Task: estimate the SevenNet-l3i5+D3(BJ) (machine-learned potential) result for CuYS₂ (P3m1) (remark: without LO-TO splitting).
Answer: highest Γ-point phonon frequency 361 1/cm

Q: What does DFT (PBEsol) give for Ca₂Sr₃Ba₄ (C2/m) (remark: without LO-TO splitting)?
A: The highest Γ-point phonon frequency is 117 1/cm.

Task: estimate the DFT (PBEsol) result for LaSeO3F (P-1) (remark: without LO-TO splitting).
Answer: highest Γ-point phonon frequency 820 1/cm

Q: What does DFT (PBEsol) give for CaY4Pt5 (P4/mmm) (remark: without LO-TO splitting)?
A: The highest Γ-point phonon frequency is 222 1/cm.

Q: What does DFT (PBEsol) give for Pt₃Ru₄ (I4/mmm) (remark: without LO-TO splitting)?
A: The highest Γ-point phonon frequency is 258 1/cm.

Q: What does DFT (PBEsol) give for Al₅Rh₂Hf (I4/mmm) (remark: without LO-TO splitting)?
A: The highest Γ-point phonon frequency is 360 1/cm.

Q: What does DFT (PBEsol) give for Zr₄ScN₅ (I4/m) (remark: without LO-TO splitting)?
A: The highest Γ-point phonon frequency is 514 1/cm.

Q: What does SevenNet-l3i5+D3(BJ) (machine-learned potential) give for CaBaF₂ (R3̄m) (remark: without LO-TO splitting)?
A: The highest Γ-point phonon frequency is 318 1/cm.

Task: estimate the PET-OMAD-S (machine-learned potential) result for GaRu₄Y₅ (P4/mmm) (remark: without LO-TO splitting).
Answer: highest Γ-point phonon frequency 219 1/cm

Task: estimate the SevenNet-l3i5 (machine-learned potential) result for Pt₈Nb (I4/mmm) (remark: without LO-TO splitting).
Answer: highest Γ-point phonon frequency 206 1/cm

Q: What does SevenNet-0 (machine-learned potential) give for Co8Si (I4/mmm) (remark: without LO-TO splitting)?
A: The highest Γ-point phonon frequency is 258 1/cm.

Task: estimate the DFT (PBEsol) result for LaTiSb2 (P4/nmm) (remark: without LO-TO splitting).
Answer: highest Γ-point phonon frequency 245 1/cm

Task: estimate the DFT (PBEsol) result for PbLi₂Rb₂O₄ (C2/m) (remark: without LO-TO splitting).
Answer: highest Γ-point phonon frequency 576 1/cm

Q: What does PET-MAD-S 1.6 (machine-learned potential) give for Mg5Zn4 (I4/mmm) (remark: without LO-TO splitting)?
A: The highest Γ-point phonon frequency is 292 1/cm.

Task: estimate the PET-OMAD-S (machine-learned potential) result for In₆Y₂La (P6/mmm) (remark: without LO-TO splitting).
Answer: highest Γ-point phonon frequency 174 1/cm

Task: estimate the rVV10 result for ZnSn₂O₃ (Pmmn) (remark: without LO-TO splitting).
Answer: highest Γ-point phonon frequency 507 1/cm

Q: What does DFT (PBEsol) give for BeCsCl₃ (C2/m) (remark: without LO-TO splitting)?
A: The highest Γ-point phonon frequency is 624 1/cm.

Q: What does PET-MAD-S 1.6 (machine-learned potential) give for BaAg2AlSe4 (I222) (remark: doubtful; without LO-TO splitting)?
A: The highest Γ-point phonon frequency is 347 1/cm.

Task: estimate the rigid-ion Morse (force field) result for double perovskite TiNd₂MgO₆ (remark: without LO-TO splitting).
Answer: highest Γ-point phonon frequency 744 1/cm

Q: What does DFT (PBEsol) give for Pd₂PtFe₃ (Pmmm) (remark: without LO-TO splitting)?
A: The highest Γ-point phonon frequency is 247 1/cm.

Task: estimate the DFT (PBEsol) result for Sn₆Ni₄Ca (I4̄2m) (remark: without LO-TO splitting).
Answer: highest Γ-point phonon frequency 239 1/cm

Q: What does PET-OMat-S (machine-learned potential) give for Mn3N2 (R-3c) (remark: without LO-TO splitting)?
A: The highest Γ-point phonon frequency is 576 1/cm.

Q: What does MACE-MPA-0 (machine-learned potential) give for Pd₂IrTe₆ (P3̄1m) (remark: without LO-TO splitting)?
A: The highest Γ-point phonon frequency is 160 1/cm.

Task: estimate the PET-MAD-S 1.6+D3(BJ) (machine-learned potential) result for BiCa₂F (P2₁/c) (remark: without LO-TO splitting).
Answer: highest Γ-point phonon frequency 382 1/cm

Q: What does DFT (PBEsol) give for Mo₂NbTa (P4/mmm) (remark: without LO-TO splitting)?
A: The highest Γ-point phonon frequency is 260 1/cm.

Q: What does MACE-MPA-0 (machine-learned potential) give for Al₅ZnSc₆ (Cmmm) (remark: without LO-TO splitting)?
A: The highest Γ-point phonon frequency is 296 1/cm.

Task: estimate the PET-OMat-S (machine-learned potential) result for Al₆Cu₃Ni (P3m1) (remark: without LO-TO splitting).
Answer: highest Γ-point phonon frequency 363 1/cm

Task: estimate the DFT (r2SCAN) result for AlFeMn (P4/nmm) (remark: doubtful; without LO-TO splitting).
Answer: highest Γ-point phonon frequency 313 1/cm

Q: What does rVV10 give for OsKOBr₄ (C2/m) (remark: without LO-TO splitting)?
A: The highest Γ-point phonon frequency is 678 1/cm.

Q: What does rVV10 give for NiPdTaTe₃ (P2₁/m) (remark: without LO-TO splitting)?
A: The highest Γ-point phonon frequency is 232 1/cm.

Q: What does rVV10 give for ReTa₂S₅Se (Cm) (remark: without LO-TO splitting)?
A: The highest Γ-point phonon frequency is 377 1/cm.

Task: estimate the DFT (PBEsol) result for Sn₂CdMgK₄ (P6̄m2) (remark: without LO-TO splitting).
Answer: highest Γ-point phonon frequency 202 1/cm